DFT results

Q: What does HSE06 give for monoclinic Al2BNP2 (space group Cm)?
A: The theoretical direct gap Eg,dir is 1.117 eV.

Q: What does BEEF-vdW give for Ga6NP4As (space group P3m1)?
A: The G_VRH is 40.03 GPa, the VRH-averaged elastic modulus E is 102.1 GPa, the C11 is 125.2 GPa, the C12 is 61.60 GPa, the C13 is 35.38 GPa and the C33 is 166.3 GPa.